Simulation summary

Ba₂EuGe₂ [No. 96] by PBE+U => E_form -0.53 eV per atom
MgHfH₃ [No. 63] by PBEsol => E_form -0.24 eV per atom
SnSiO₄ [No. 65] by PBE => E_form -1.86 eV per atom
LaLuAl₂O₆ [No. 44] by LDA => E_form -3.77 eV per atom
cubic Laves phase LuAl₂ [No. 227] by PBEsol => E_form -0.49 eV per atom
Hf2ZrSSe5 [P3m1] by LDA => E_form -1.39 eV per atom
AuAlF4 [Cmmm] by r2SCAN (remark: doubtful: it includes the strain energy of another functional's geometry) => E_form -2.59 eV per atom
AlB2-type HfB₂ by SCAN => E_form -1.05 eV per atom [experimental value: formation enthalpy = -329 kJ/mol (298 K)]
CuIn₂O₄ [No. 227] by r2SCAN => E_form -1.36 eV per atom
SnSi3C2Ge2 [Amm2] by LDA (remark: doubtful: it includes the strain energy of another functional's geometry) => E_form 0.39 eV per atom
ScAlO₃ perovskite by MACE-MPA-0 (machine-learned potential) => E_form -3.42 eV per atom
Pb₂ZnCl₆ [No. 139] by LDA => E_form -1.20 eV per atom